trigonal Pd₅NiTe₆ (P3̄m1), -0.75% [0001] uniaxial strain
functional: PBE
length of lattice vector a: 4.193 angstrom
lattice constant c: 16.87 angstrom
crystallographic density Dx: 8.768 g/cm³
average nearest-neighbor distance ⟨dNN⟩: 2.767 angstrom
minimum first-shell coordination distance d_min of Ni: 2.699 angstrom
first-shell Ni bond distance (max.): 2.724 angstrom

Cs2AgBiBr6 (Fm-3m), -2.25% uniaxial strain along [111], other dimensions held
functional: GLLB-SC
computed electronic band gap: 2.2 eV
observed: unstrained Cs2AgBiBr6 (double perovskite, Fm-3m): band gap = 2.19 eV